gaseous GaC6H16N in the saturated vapor over solid Ga2(NiPr2)2H4, molecular solid in C2/c, primitive cell of 2 formula units, assumed to pack like the corresponding aluminum compound; r²SCAN+rVV10//rev-vdW-DF2 (remark: the same calculation in rev-vdW-DF2 missed its lab check on differences between like compounds; melting and decomposition are ignored; a very soft mode may overstate the entropy and pressure); vapour-phase mole fraction at the temperature where the vapour pressure reaches 1 Torr: 0.028
gaseous GaC12H33OSi3 in the saturated vapor over solid Ga2(C4H11OSi)2(CH2SiMe3)4 (C4H11OSi has SMILES C[Si](C)(C)C[O-], CH2SiMe3 has SMILES C[Si](C)(C)[CH2-]), molecular crystal, space group P-1, Z = 2 in the primitive cell; rev-vdW-DF2 (remark: this method missed its lab check on differences between like compounds; melting and decomposition are ignored; this method overstates metal-organics' vapor pressures, on average over tenfold; this functional's sublimation energies depend on the pseudopotentials); vapour-phase mole fraction at the temperature where the vapour pressure reaches 1 Torr: 0.038